Simulation summary

calcium zirconium oxide (Ca₂ZrO₄) (space group Pbam, No. 55), P_O (5-fold site), 1 in every 16 substituted
functional: DFT-r2SCAN
total spin magnetic moment of the cell: 1 μB
max. atomic spin moment ms: 0.507 μB